DFT results

Formula  Case  Functional  Remark  Shortest S-Ni distance from the solute [angstrom]  Shortest S-Al distance from the solute [angstrom]  Shortest S-Ta distance from the solute [angstrom]  QTAIM charge of the S solute [e]  Sulfur solute atomic volume from Voronoi analysis [Å^3]
sulfur on Ni sites in the NiAl(110) / Ta-terminated WC-type TaN(0001) coincidence interface  preferred site, area per solute 1.51 nm², surface cell ratio 13:20, relative rotation 16.1°, residual TaN strain 1.5% / -0.6%  r²SCAN  an idealized interface, with no sites tried inside the TaN  2.16  2.28  2.36  -1.57  13.6